{"formula": "C4H6N6S3", "sg": "No. 15", "xc": "r2SCAN+D3(BJ)", "cell volume per atom [Å³/atom]": 12}
{"formula": "Ga5N3Sb2", "sg": "No. 160", "xc": "r²SCAN", "cell volume per atom [Å³/atom]": 17}
{"formula": "InSc2S", "sg": "No. 160", "xc": "r²SCAN", "cell volume per atom [Å³/atom]": 21}
{"formula": "Au3CoIn2", "sg": "P3m1", "xc": "PET-OMat-S (machine-learned potential)", "cell volume per atom [Å³/atom]": 19}
{"formula": "Sb2Au2Sn", "sg": "No. 156", "xc": "PBEsol", "cell volume per atom [Å³/atom]": 24}
{"formula": "NbSn2TiSe8", "sg": "No. 156", "case": "-1% biaxial strain parallel to (0001)", "xc": "HSE06+D3(BJ)", "cell volume per atom [Å³/atom]": 22}
{"formula": "Ga2S2Te", "sg": "No. 109", "case": "uniaxially strained by -0.5% along [100]", "xc": "HSE06", "remark": "doubtful: the cell may not be fully relaxed", "cell volume per atom [Å³/atom]": 26}
{"formula": "MnZr3O4F6", "sg": "Fm-3m", "xc": "PBE+U", "cell volume per atom [Å³/atom]": 11}
{"formula": "Mo7W5", "sg": "No. 10", "xc": "PBEsol", "cell volume per atom [Å³/atom]": 16}
{"formula": "GaPtMo", "sg": "No. 65", "xc": "HISS+SOC", "remark": "doubtful: it relaxed to a cell whose proportions differ from the given one's by over 8%", "cell volume per atom [Å³/atom]": 15}
{"formula": "Pt2ZrVS8", "sg": "No. 156", "xc": "rev-vdW-DF2", "cell volume per atom [Å³/atom]": 19}
{"formula": "Lu5Se4P", "sg": "No. 139", "xc": "HSE06", "cell volume per atom [Å³/atom]": 22}